Computed values

## Mo (Im-3m), ordered alloy with Fe substituting for 1 of 16 Mo atoms, neutral Mo15Fe supercell, space group Pm-3m, uniaxial tension along [100], transverse stresses relaxed
r2SCAN results
length of the most stretched Mo–Mo bond at 0% tensile strain: 3.136 Å
length of the most stretched Mo–Mo bond at 1% tensile strain: 3.169 Å
length of the most stretched Mo–Mo bond at 2.5% tensile strain: 3.219 Å
length of the most stretched Mo–Mo bond at 5% tensile strain: 3.301 Å
length of the most stretched Mo–Mo bond at 7.5% tensile strain: 3.383 Å
length of the most stretched Mo–Mo bond at 10% tensile strain: 3.465 Å